Computed values

We ran rev-vdW-DF2 on the band of the Si-N stretch of NH2 bonded to Si (mixed with the motion of the slab's own bonds; one mode per cell) at the reacting site before the step N-H* + SiMe3Cl → N-SiMe2Cl* + CH4 on β-Si3N4(0001) with 6.0 NH2 and 6.0 NH per nm² (1.5 nm² cell) (remark: not checked against measurements) and found that its per-cell infrared absorption intensity for light polarized normal to the surface is 20 km/mol. We ran scalar-relativistic r2SCAN on a two-atom system of uncharged Nb and Hf in free space (lowest electronic state found, spin-unrestricted) and found that its S² expectation value at an internuclear distance of 0.8 Å is 0.75, its S² expectation value at an internuclear distance of 0.9 Å is 0.75, its S² expectation value at an internuclear distance of 1 Å is 0.75, its S² expectation value at an internuclear distance of 1.1 Å is 0.75, its S² expectation value at an internuclear distance of 1.2 Å is 0.75 and its S² expectation value at an internuclear distance of 1.3 Å is 0.75. When gaseous BMe2F (name: fluorodimethylborane) is calculated with r2SCAN-D4//ωB97X-D3(BJ) (remark: this method's mean absolute error is over its lab check's limit), the ionization energy without geometry relaxation is 10.77 eV. We ran harmonic transition-state theory on optB88-vdW//rev-vdW-DF2 on the reaction CF3C(O)2CHC(O)CF(O)O* → CF3C(O)2CHCO* + OCFO* on Cu(111) (remark: the same calculation in rev-vdW-DF2 missed its lab check on barriers) and found that its log10 k$_{fwd}$ (s⁻¹) at 200 °C is 8.5, its log10 k$_{fwd}$ (s⁻¹) at 300 °C is 9.4, its log10 k$_{fwd}$ (s⁻¹) at 400 °C is 10.1 and its 300 °C reverse rate constant per site at unit coverages, log10(k/s⁻¹) is -3.3. We ran r2SCAN+rVV10 on the reaction O-H* + Hf(NEtMe)4 → O-Hf(NEtMe)3* + HNEtMe (Hf(NEtMe)4 = tetrakis(ethylmethylamido)hafnium) on amorphous Si2N2O with 1.7 NH2, 3.4 OH and 3.4 NH per nm² (1.18 nm² cell) (remark: not checked against measurements; its edge-sharing tetrahedra may be unusually reactive; one patch of a glass that a learned potential made; the slab has a lower form) and found that its reaction energy with the products still adsorbed, referenced to the separated reactants is -2.35 eV, its overall energy change of reaction from isolated reactants to isolated products is -1.51 eV, its overall energy change from isolated reactants to isolated products (with annealing of the surface) is -1.69 eV and its E$_{des}$ of the gaseous product is 0.84 eV. We ran rev-vdW-DF2 on inward oxygen diffusion at NbSi$_2$(10$\bar{1}$2) (Si-terminated) (1.0 O atoms/nm², from its most stable site on the surface to that up to 2.15 Å deep) (remark: not checked against measurements; the saddle leads to a state with a displaced host atom) and found that its rate prefactor ν at 300 °C is 6e+12 s⁻¹. We ran r2SCAN+rVV10 on AlMe3 adsorbed on hydroxylated wurtzite ZnO(10-10), with 3.0 terminal OH, 3.0 bridging OH and 3.0 H2O per nm² (coverage 0.75 per nm², intact) (remark: not checked against measurements; counts from the monomer, though the vapour can be largely dimers; a bond of the surface opens) and found that its energy of adsorption, negative when adsorption is favorable is -1.63 eV. When an O atom (bonded to 2 In, 1 Ga and 1 Zn; 3.82 Å from the defect) at interstitial H (charge +1; as a hydroxyl; nearest metals Zn at 2.6 Å, In at 2.6 Å, In at 2.7 Å, Ga at 3.3 Å and Ga at 3.6 Å) in low-density non-crystalline InGaZnO$_4$ (mass density 4.75 g/cm³) is calculated with HSE06 on r2SCAN geometries (remark: such values missed their lab check; a learned potential made the glass; includes a lasting rearrangement of the glass; the sign means little, as η is near 1), the C_Q(¹⁷O) is -2.90 MHz. When AlH(CH3)F adsorbed on Al/Ir-terminated IrAl(110) is calculated with detailed balance with unit sticking on optB88-vdW//rev-vdW-DF2 (remark: the same calculation in rev-vdW-DF2 missed its lab check on binding energies; a bond is so stretched that an adsorbate may be little more than its pieces), the lg(k$_{des}$/s⁻¹) at T = 200 °C is -14.4, the lg(k$_{des}$/s⁻¹) at T = 300 °C is -8.9 and the lg(k$_{des}$/s⁻¹) at T = 400 °C is -5.0. When gaseous CH2SiMe3 (name: trimethylsilylmethyl radical) is calculated with ωB97X-D3(BJ), the length of the shortest Si-C bond is 1.852 Å, the longest Si–C bond length is 1.874 Å, the length of the shortest C-H bond is 1.097 Å and the longest C–H bond length is 1.102 Å. We ran scalar-relativistic r2SCAN on an isolated pair of neutral Pd and Re atoms (lowest electronic state found) and found that its energy of the second-lowest electron configuration found relative to the lowest at r = 0.9 Å is 0.24 eV, its energy of the second-lowest electron configuration found relative to the lowest at r = 1 Å is 0.26 eV, its energy of the second-lowest electron configuration found relative to the lowest at r = 1.2 Å is 0.21 eV, its energy of the second-lowest electron configuration found relative to the lowest at r = 1.3 Å is 0.51 eV, its energy of the second-lowest electron configuration found relative to the lowest at r = 1.4 Å is 0.57 eV and its energy of the second-lowest electron configuration found relative to the lowest at r = 1.5 Å is 0.22 eV. When a substitutional Pt dopant complexed with a substitutional B dopant (PtSi–BSi) in diamond cubic elemental silicon in Fd$\bar{3}$m, cubic (charge 0, spin 1/2, about C3v symmetry) is calculated with r2SCAN on HSE06 geometries, the spin population summed over all B atoms is 0.25 electrons, the spin population summed over all Pt atoms is 0.13 electrons and the spin population summed over all Si atoms is 0.62 electrons. When substitutional Zn on the Ga site (ZnGa) in hexagonal gallium mononitride (net spin 1 μB at charge 0 and 0 μB at charge -1) is calculated with r²SCAN (remark: depends on the cell's size; from an extrapolated curve; such barriers missed their lab check, and real ones can be far lower), the classical barrier for hole capture at charge state -1 (configuration-coordinate diagram) is 0.00 eV. We ran ωB97M-V/SMD//B3LYP-D4 on the intermediate in the aqueous cleavage of the Si-O bond of Si(OH)3-OB(OH)2 (a cluster model of borosilicate glass) by HF with H3O⁺ (3 further explicit waters, etchant at 1 mol/L, its parts already together, associative path; at this point: adduct) and found that its Si-O WBO (bond to leaving group) is 0.66, its IAO charge on the central Si atom is 1.94 e, its IAO partial charge of the leaving oxygen atom is -0.85 e and its Wiberg bond index (WBI) for the new Si-F bond is 0.50. We ran rev-vdW-DF2 on RuF3(ads) on Ru(0001) (remark: this method missed its lab check; some starts fell apart, so it may be short-lived) and found that its E$_{ad}$ (negative = bound) is -4.57 eV and its formation energy relative to Ru(s), HF(g) and H$_2$(g) is -0.13 eV. When substitutional Fe on the Sn site (FeSn) in rutile tin(IV) oxide in P4$_2$/mnm, tetragonal (charge 0, spin 2, about D2h symmetry, nucleus: O with 3 Sn at 2.05 to 2.07 Å, 3.79 Å from the atom with the most spin, mean of 4 alike) is calculated with r2SCAN on HSE06 geometries (remark: in a test radical the isotropic part was over 25% off the all-electron value), the isotropic hyperfine parameter a for ¹⁷O is -0.97 MHz and the b(¹⁷O) in A∥ = a + 2b is -0.34 MHz. We ran r²SCAN on a lattice O atom given an initial recoil energy in aluminum(III) oxide (corundum structure, bonded to 4 Al, 190-atom cell at 0 K, kicked along [-0.57 1 -0.43 -0.25], 48° from pointing at a bonded neighbour, on a line that passes 1.1 Å from the O atom 4.5 Å ahead, one trajectory after a recoil of 32.6 eV) (remark: not checked against measurements) and found that its stored defect energy after relaxation is 11.27 eV. We ran TASK on H_i near the Al$_2$O$_3$/GaN(0001) interface (0.6 Å into the amorphous Al2O3 from interface 1, the Ga face, (0001), of GaN against Al2O3, bonded to 1 O at charge +1, bonded to 1 Al at charge -1) (remark: one site in one model; its depth differs with its charge; the same calculation in HSE06 missed its lab check) and found that its (+1/-1) charge transition level above the VBM of GaN is 2.50 eV. We ran PBEsol on Fe2P-type Pt2Ge in P-62m (r2SCAN structure) and found that its a-axis ρ₀λ figure of merit in the constant-mean-free-path approximation is 26.8 ×10⁻¹⁶ Ω m², its ρλ along the c axis at constant λ is 14.4 ×10⁻¹⁶ Ω m² and its resistivity-mean free path product ρλ in the constant-λ approximation (from the orientationally averaged conductivity) is 20.8 ×10⁻¹⁶ Ω m². When dissociative electron capture by Ru(CO)(PF$_3$) in the gas phase giving Ru(CO) + PF$_3$⁻ is calculated with ωB97M-V//ωB97X-D3(BJ) (remark: not checked against measurements; unsure, as CCSD(T) disagrees; a ground state's spin is unsure), the thermodynamic threshold energy at 0 K is 1.87 eV. When Sn:ZrO$_2$, monoclinic P21/c, with Sn on 3.12% of cation sites and uncompensated V_O on 1.56% of O sites (stress-free, one quasi-random Zr31SnO63 cell) is calculated with r²SCAN (remark: not checked against measurements), the total energy difference with respect to the polar Pca2_1 polymorph is -36.7 meV per formula unit. When a free-standing Hf$_{0.5}$Zr$_{0.5}$O$_2$ slab (parent phase: monoclinic P21/c, orientation: ($\bar{1}$11), cation layers: 5) (Hf and Zr in alternate planes, with 5 H2O taken up on each face per 44 Å² cell) is calculated with LDA on r2SCAN+rVV10 geometries (remark: not checked against measurements), the energy with respect to the bulk monoclinic (P21/c) phase and isolated H$_2$O at 0 K is -344.0 meV per cation. We ran ωB97M(2)//PBE0-D3(BJ) on the gas-phase reaction Ti(C5Me5)(NMe2)3 → Ti(C5Me5)H(NMe2)2 + MeN=CH2 (remark: not checked against measurements) and found that its enthalpy of reaction at 298 K is 162.5 kJ/mol. We ran r2SCAN with half a core hole on an O atom (neighbours Zn at 2.05 Å (which has 4 O), In at 2.06 Å (5 O), In at 2.12 Å (6 O), In at 2.16 Å (6 O)) in amorphous mixed oxide of indium, gallium and zinc in the atomic proportions 1:1:4 (defect-free, quenched sample 4, 1 eV broadening, energy scale calibrated to ZnO's measured peak) (remark: such values missed their lab check; a learned potential made the glass) and found that its oxygen K-edge XAS onset (0.25 Mb cross-section threshold) is 531.96 eV, its center of mass of the O K-edge XAS spectrum between 528 and 548 eV is 538.85 eV, its photon energy of the 1st of 2 absorption maxima at the oxygen K edge is 534.2 eV and its hν at the 2nd of 2 O K-edge absorption maxima is 538.8 eV. When a structurally rearranged OH-functionalized amorphous SiO$_2$ surface following OH-to-F ligand exchange at 4.1 nm⁻² (1.45 nm² cell) is calculated with HSE06//r2SCAN+rVV10 (remark: a rebuilt layer, which a real surface needn't reach; one patch of a glass that a learned potential made), the ΔV$_{vac}$ relative to the unmodified surface, referenced to the bulk-like potential in the slab interior is 0.96 eV. When the aqueous oxidation of the Si-C bond of SiF3-CH3 (a cluster model of a low-k organosilicate) by peracetic acid (3 further explicit waters, etchant at 1 mol/L, multistep oxidation) is calculated with LC-ωPBE-D3(BJ)/SMD//B3LYP-D4 (remark: this method missed its lab check; the change with temperature is unreliable), the log10 k (Eyring, per bond, k in s⁻¹, 80 °C, 1 M etchant) is -12.2. When a Ga atom (bonded to 5 O; to 6 O without the defect; 2.15 Å from the defect) at an O vacancy (charge +2; the missing O was bonded to 2 In, 1 Ga and 1 Zn; nearest metals In at 2.1 Å, Ga at 2.2 Å, Zn at 2.5 Å, Zn at 3.6 Å and In at 3.6 Å) in amorphous mixed oxide of indium, gallium and zinc in the atomic proportions 1:3:2 is calculated with r²SCAN (remark: not checked against measurements; a learned potential made the glass; without the cell's charged background, about 0.2 eV higher per unit of positive charge; with the core hole its sign may differ), the ΔE$_B$(Ga 1s, initial state) with respect to the pristine-film Ga average is -0.02 eV and the initial-state contribution to the Ga 1s binding energy shift, referenced to the same atom with no defect present is 0.42 eV. When the reaction CH3O3S* → CH3O2S* + O* at a full inhibitor layer of methanesulfonic acid (bound by MeSO3H → CH3SO3* + ½ H2; 6.1 per nm²) on bare W(110) (1.48 nm² cell) is calculated with optB88-vdW//r2SCAN+rVV10 (remark: r2SCAN+rVV10 missed its lab check on layers' densities and losses), the activation energy barrier is 1.14 eV. When the C54 TiSi2(001) / 3.4 C atoms per nm² / C54 TiSi2(001) junction (listed from the bottom up, close-packed rows parallel, with a the shortest axis and c the longest) is calculated with r²SCAN (remark: this method missed its lab check; an idealized interface), the interface-stack work of separation, weakest plane is 2.85 J/m2. We ran r2SCAN+rVV10 on a Hf atom (in C6H18HfN3; bonded to 3 N, and to O of the surface) of the adsorbed product of the step O-H* + Hf(NMe2)4 → O-Hf(NMe2)3* + HNMe2 on Ge(100)-(2×1) slab with one OH at the same end of every dimer in a row and one H at the opposite end (coverage 0.78 per nm²) (remark: the product may have lower forms) and found that its smallest bonded Hf–N distance is 2.02 Å, its largest bonded Hf–N distance is 2.07 Å, its hafnium–oxygen bond distance to the surface is 1.93 Å and its height h above the top non-H atom of the adsorbate-free slab is 1.7 Å. When LaSn in Cmcm, orthorhombic (r2SCAN structure, axes c < a < b) is calculated with PBEsol, the ballistic conductance per unit area across the (111) plane is 0.386 ×10¹⁵ S/m². When an In atom (neighbours O at 2.00, 2.05, 2.13 and 2.18 Å; nearest metal Zn at 3.15 Å; 2.49 Å from the defect) at an O vacancy (charge +1; the missing O was bonded to 1 In and 3 Zn; nearest metals Zn at 1.5 Å, Zn at 2.1 Å, In at 2.5 Å, Zn at 3.5 Å and Ga at 3.6 Å) in amorphous mixed oxide of indium, gallium and zinc in the atomic proportions 2:1:2 is calculated with r²SCAN (remark: not checked against measurements; a learned potential made the glass; it may ionize in a larger cell; this method's Ga and In couplings were 30 to 70% too small in two measured radicals; the isotropic part lacks core polarization; this form is never the stable one in HSE06), the a$_{iso}$(¹¹⁵In) is 349 MHz, the smallest-magnitude principal value of the ¹¹⁵In hyperfine tensor is 329 MHz, the intermediate-magnitude principal value of the ¹¹⁵In hyperfine tensor is 334 MHz and the ¹¹⁵In hyperfine coupling tensor principal component (largest in magnitude) is 384 MHz.